DFT results

Q: What does transition-state theory on optB88-vdW//r2SCAN+rVV10 give for SiH4 adsorbed on amorphous SiO2 with 4.1 OH per nm² (1.45 nm² cell, gas at 10 Pa) (remark: not checked against measurements; one patch of a glass that a learned potential made; the slab has a lower form)?
A: The log10 of the fractional coverage of physisorbed or chemisorbed intact molecules in equilibrium with the gas at 250 °C, not counting reactions is -6.4.